First-principles data

[r2SCAN] CaInAlF6 (space group P312): lattice constant a = 5.573 Å, lattice constant c = 5.644 Å
[rVV10] GeSbF5 (space group P1), Sn-for-Sb substitution (site 2 of 2), 1-in-4 replacement: lattice constant a = 5.855 Å, lattice constant b = 6.033 Å, lattice constant c = 7.129 Å, mean distance from the doped site to its 5 nearest neighbours = 2.171 Å, change in volume per atom = -1.321 %